Calculated properties

Q: What does r2SCAN+rVV10 give for In6SnBi4 (space group P-6m2)?
A: The mean Bader effective charge QB of In is 0.14 e, the mean Bader effective charge QB of Sn is -0.05 e and the mean Bader effective charge QB of Bi is -0.19 e.

Task: estimate the DFT (r2SCAN) result for BaY(BO3)2 (space group C2/c).
Answer: mean Bader effective charge QB of Ba 1.66 e, mean Bader effective charge QB of Y 2.34 e, mean Bader effective charge QB of B 2.41 e and mean Bader effective charge QB of O -1.47 e

Q: What does r2SCAN+U+rVV10 give for CuMn5Cl12 (space group C2/m)?
A: The mean Bader effective charge QB of Cu is 1.03 e, the mean Bader effective charge QB of Mn is 1.45 e and the mean Bader effective charge QB of Cl is -0.69 e.

Q: What does DFT (r2SCAN) give for CaY2InO (space group P4/mmm)?
A: The mean Bader effective charge QB of Ca is 1.26 e, the mean Bader effective charge QB of Y is 1.39 e, the mean Bader effective charge QB of In is -2.45 e and the mean Bader effective charge QB of O is -1.59 e.

Task: estimate the DFT (r2SCAN) result for Ba3Ag4In7 (space group C2/m).
Answer: mean Bader effective charge QB of Ba 1.21 e, mean Bader effective charge QB of Ag -0.63 e and mean Bader effective charge QB of In -0.16 e

Q: What does DFT (r2SCAN) give for Mg4Rh5In (space group P4/mmm)?
A: The mean Bader effective charge QB of Mg is 1.59 e, the mean Bader effective charge QB of Rh is -1.40 e and the mean Bader effective charge QB of In is 0.65 e.

Task: estimate the DFT (r2SCAN) result for MnFeRh4Ga2 (space group P4/mmm).
Answer: mean Bader effective charge QB of Mn 0.86 e, mean Bader effective charge QB of Fe 0.76 e, mean Bader effective charge QB of Rh -0.68 e and mean Bader effective charge QB of Ga 0.56 e

Task: estimate the DFT (r2SCAN) result for CaU3P4 (space group Cmmm).
Answer: mean Bader effective charge QB of Ca 1.42 e, mean Bader effective charge QB of U 1.72 e and mean Bader effective charge QB of P -1.65 e

Task: estimate the r2SCAN+U result for K3Ba2NpO6 (space group C2/m).
Answer: mean Bader effective charge QB of K 0.82 e, mean Bader effective charge QB of Ba 1.51 e, mean Bader effective charge QB of Np 2.59 e and mean Bader effective charge QB of O -1.34 e

Task: estimate the DFT (r2SCAN) result for Pd6BP (space group R-3).
Answer: mean Bader effective charge QB of Pd -0.09 e, mean Bader effective charge QB of B 0.30 e and mean Bader effective charge QB of P 0.23 e

Task: estimate the DFT (r2SCAN) result for CaNiSi2 (space group R-3m).
Answer: mean Bader effective charge QB of Ca 1.36 e, mean Bader effective charge QB of Ni -0.80 e and mean Bader effective charge QB of Si -0.28 e

Task: estimate the DFT (r2SCAN) result for CaMgPd (space group Pnma).
Answer: mean Bader effective charge QB of Ca 1.33 e, mean Bader effective charge QB of Mg 1.31 e and mean Bader effective charge QB of Pd -2.64 e

Q: What does r2SCAN+rVV10 give for BaCaBi (space group P4/nmm)?
A: The mean Bader effective charge QB of Ba is 1.08 e, the mean Bader effective charge QB of Ca is 1.21 e and the mean Bader effective charge QB of Bi is -2.29 e.

Task: estimate the r2SCAN+U result for Sr3Fe2PdO9 (space group P-3m1).
Answer: mean Bader effective charge QB of Sr 1.64 e, mean Bader effective charge QB of Fe 1.96 e, mean Bader effective charge QB of Pd 1.53 e and mean Bader effective charge QB of O -1.15 e

Task: estimate the r2SCAN+rVV10 result for C12H16OSe2 (space group P-1).
Answer: mean Bader effective charge QB of C 0.01 e, mean Bader effective charge QB of H 0.05 e, mean Bader effective charge QB of O -1.14 e and mean Bader effective charge QB of Se 0.11 e

Task: estimate the DFT (r2SCAN) result for V8Ga2P (space group C2/m).
Answer: mean Bader effective charge QB of V 0.40 e, mean Bader effective charge QB of Ga -0.86 e and mean Bader effective charge QB of P -1.48 e

Task: estimate the r2SCAN+rVV10 result for Cs4ThNp3Se8 (space group R-3m).
Answer: mean Bader effective charge QB of Cs 0.75 e, mean Bader effective charge QB of Th 2.16 e, mean Bader effective charge QB of Np 1.75 e and mean Bader effective charge QB of Se -1.30 e

Task: estimate the DFT (r2SCAN) result for MgPd8Sn2 (space group Immm).
Answer: mean Bader effective charge QB of Mg 1.61 e, mean Bader effective charge QB of Pd -0.41 e and mean Bader effective charge QB of Sn 0.84 e

Q: What does DFT (r2SCAN) give for Co5Ni (space group P-62m)?
A: The mean Bader effective charge QB of Co is 0.04 e and the mean Bader effective charge QB of Ni is -0.18 e.

Task: estimate the r2SCAN+rVV10 result for AgAlCr4Te8 (space group F-43m).
Answer: mean Bader effective charge QB of Ag 0.13 e, mean Bader effective charge QB of Al 1.95 e, mean Bader effective charge QB of Cr 1.02 e and mean Bader effective charge QB of Te -0.77 e

Task: estimate the DFT (r2SCAN) result for Ni3Sn-type La3Al.
Answer: mean Bader effective charge QB of La 0.52 e and mean Bader effective charge QB of Al -1.56 e

Task: estimate the r2SCAN+rVV10 result for C7H10O5 (space group P1).
Answer: mean Bader effective charge QB of C 0.58 e, mean Bader effective charge QB of H 0.18 e and mean Bader effective charge QB of O -1.18 e

Q: What does r2SCAN+U give for TiGeVO6 (space group P4_2nm)?
A: The mean Bader effective charge QB of Ti is 2.43 e, the mean Bader effective charge QB of Ge is 2.57 e, the mean Bader effective charge QB of V is 2.26 e and the mean Bader effective charge QB of O is -1.21 e.

Task: estimate the r2SCAN+rVV10 result for C8H20N14Ni (space group P-1).
Answer: mean Bader effective charge QB of Ni 1.20 e, mean Bader effective charge QB of C 0.54 e, mean Bader effective charge QB of N -0.64 e and mean Bader effective charge QB of H 0.17 e

Q: What does DFT (r2SCAN) give for La3MnN5 (space group I4/mcm)?
A: The mean Bader effective charge QB of La is 1.90 e, the mean Bader effective charge QB of Mn is 1.54 e and the mean Bader effective charge QB of N is -1.45 e.

Q: What does DFT (r2SCAN) give for Ba2Pt4GaGe3 (space group P-4m2)?
A: The mean Bader effective charge QB of Ba is 1.30 e, the mean Bader effective charge QB of Pt is -1.00 e, the mean Bader effective charge QB of Ga is 0.53 e and the mean Bader effective charge QB of Ge is 0.29 e.

Q: What does DFT (r2SCAN) give for Sr2Ga2Al (space group C2/m)?
A: The mean Bader effective charge QB of Sr is 1.29 e, the mean Bader effective charge QB of Ga is -1.39 e and the mean Bader effective charge QB of Al is 0.20 e.

Q: What does DFT (r2SCAN) give for Zr5Sn3 (space group P6_3/mcm)?
A: The mean Bader effective charge QB of Zr is 1.06 e and the mean Bader effective charge QB of Sn is -1.76 e.

Task: estimate the DFT (r2SCAN) result for Sr2Ir3Ge (space group R-3m).
Answer: mean Bader effective charge QB of Sr 1.31 e, mean Bader effective charge QB of Ir -0.89 e and mean Bader effective charge QB of Ge 0.06 e

Task: estimate the DFT (r2SCAN) result for Bi3O4F (space group R-3m).
Answer: mean Bader effective charge QB of Bi 1.97 e, mean Bader effective charge QB of O -1.26 e and mean Bader effective charge QB of F -0.85 e

Task: estimate the r2SCAN+U result for Sr2NiTeO6 (space group I4/m).
Answer: mean Bader effective charge QB of Sr 1.64 e, mean Bader effective charge QB of Ni 1.41 e, mean Bader effective charge QB of Te 3.43 e and mean Bader effective charge QB of O -1.35 e

Task: estimate the DFT (r2SCAN) result for BaPtH6 (space group R-3m).
Answer: mean Bader effective charge QB of Ba 1.58 e, mean Bader effective charge QB of Pt 0.07 e and mean Bader effective charge QB of H -0.28 e